Computed values

Crystal & Symmetry & Functional & Energy of formation [eV per atom] \\
\hline
Tl$_4$Nb$_2$S$_{11}$ & P$\bar{1}$ & r2SCAN+rVV10, corrected for spin-orbit coupling & -0.62 \\